We ran SOGGA on CoIrF6 [R-3, no. 148] and found that its density of states within about 0.4 eV of the Fermi level is 0.796 states/eV per atom, its spin polarisation near the Fermi level is -56.69 % and its largest spin moment on one atom is 2.774 μB.
When a neutral vacancy on the Nb sublattice (V_{Nb}) in Nb2CP [P63/mmc, no. 194] (supercell of 32 atoms) is calculated with WC, the density of states within about 0.4 eV of the Fermi level is 0.285 states/eV per atom.
We ran LDA on InSnGaTe3 [Fmm2, no. 42] and found that its density of states within about 0.4 eV of the Fermi level is 0.444 states/eV per atom.
We ran r²SCAN on PuPt2Si2 [Cmme, no. 67] (remark: not the ground state) and found that its density of states within about 0.4 eV of the Fermi level is 0.864 states/eV per atom, its spin polarisation near the Fermi level is 45.81 % and its largest spin moment on one atom is 4.951 μB.
We ran HSE06 on a neutral vacancy on the W sublattice (V_{W}) (site 3 of 3) in Ta3W2Mo [Cmmm, no. 65] (supercell of 36 atoms) and found that its density of states within about 0.4 eV of the Fermi level is 0.668 states/eV per atom.
When Si replacing P (Si_{P}) in BaScP2O8 [P-3m1, no. 164] (substitution level 1/6) is calculated with r2SCAN+SOC, the density of states within about 0.4 eV of the Fermi level is 0.704 states/eV per atom.
We ran LDA on Sc replacing Ru (Sc_{Ru}) in CsCl-type RuSi [Pm-3m, no. 221] (substitution level 1/16) and found that its density of states within about 0.4 eV of the Fermi level is 0.345 states/eV per atom.
When FeNiMn12Pd2 [Amm2, no. 38] is calculated with r²SCAN, the density of states within about 0.4 eV of the Fermi level is 0.930 states/eV per atom, the spin polarisation near the Fermi level is 11.24 % and the largest spin moment on one atom is 3.345 μB.
We ran SOGGA on YMnNi4 [F-43m, no. 216] and found that its density of states within about 0.4 eV of the Fermi level is 0.840 states/eV per atom, its spin polarisation near the Fermi level is -33.10 % and its largest spin moment on one atom is 3.791 μB.
We ran r2SCAN+SOC on La3Zn8In3 [C2/m, no. 12] and found that its density of states within about 0.4 eV of the Fermi level is 0.483 states/eV per atom.
We ran r2SCAN-L on Pt replacing Cu (Pt_{Cu}) in TiCu2Al [Fm-3m, no. 225] (substitution level 1/16) and found that its density of states within about 0.4 eV of the Fermi level is 0.431 states/eV per atom.
When a neutral vacancy on the Ta sublattice (v_{Ta}) (site 3 of 3) in Ta3TiVC5 [I4mm, no. 107] (supercell of 50 atoms) is calculated with HSE06, the density of states within about 0.4 eV of the Fermi level is 0.235 states/eV per atom.
We ran r²SCAN on a neutral vacancy on the Fe sublattice (V_{Fe}) in MoFeIr6 [P4/mmm, no. 123] (supercell of 32 atoms) (remark: not the ground state) and found that its density of states within about 0.4 eV of the Fermi level is 0.746 states/eV per atom, its spin polarisation near the Fermi level is 13.84 %, its net spin moment of the cell is 10.93 μB and its largest spin moment on one atom is 3.329 μB.
We ran PBEsol on Pd3Ni [C2/m, no. 12] and found that its density of states within about 0.4 eV of the Fermi level is 1.547 states/eV per atom, its spin polarisation near the Fermi level is -40.80 % and its largest spin moment on one atom is 0.852 μB.
When La3Pd5Si [C2/m, no. 12] is calculated with HSE06, the density of states within about 0.4 eV of the Fermi level is 0.399 states/eV per atom.
We ran HSE06 on Na replacing Ca (Na_{Ca}) (next to 12 Al and 4 Ca) in Ca3YAl8 [P3m1, no. 156] (substitution level 1/9) and found that its density of states within about 0.4 eV of the Fermi level is 0.419 states/eV per atom.
We ran r2SCAN+SOC on Zn replacing Pt (Zn_{Pt}) (next to 3 Ga, 4 Pt and 4 Y) in Y2Pt4InGa [P-3m1, no. 164] (6.25% Zn doping) and found that its density of states within about 0.4 eV of the Fermi level is 0.468 states/eV per atom.
When Sb replacing Bi (Sb_{Bi}) (11-fold site) in a sheet of CuBi (substitution level 1/16) is calculated with r2SCAN+SOC (remark: doubtful), the density of states within about 0.4 eV of the Fermi level is 0.280 states/eV per atom.
We ran r2SCAN+SOC on a neutral vacancy on the Ca sublattice (V_{Ca}) in Ca2Rh3AlSi4 [P-4m2, no. 115] (supercell of 30 atoms) and found that its density of states within about 0.4 eV of the Fermi level is 0.487 states/eV per atom.
We ran r²SCAN on Sb replacing Sn (Sb_{Sn}) in PdAuSn4 [P4/mmm, no. 123] (substitution level 1/16) and found that its density of states within about 0.4 eV of the Fermi level is 0.417 states/eV per atom.
We ran HISS on TiNi2Al [P63/mmc] and found that its density of states within about 0.4 eV of the Fermi level is 0.463 states/eV per atom.
We ran HSEsol on Ag replacing Pd (Ag_{Pd}) in Sc4RhPd2Ga [R-3m, no. 166] (substitution level 1/8) and found that its density of states within about 0.4 eV of the Fermi level is 0.430 states/eV per atom.
When Si substituting for As in Ra2HgAs2 [P4/mbm] (1 in 12) is calculated with r²SCAN, the density of states within about 0.4 eV of the Fermi level is 0.384 states/eV per atom.
We ran PBEsol on a neutral Rh-on-Ir antisite in Mo2IrRh5 [Amm2] (32-atom cell) and found that its density of states within about 0.4 eV of the Fermi level is 0.772 states/eV per atom.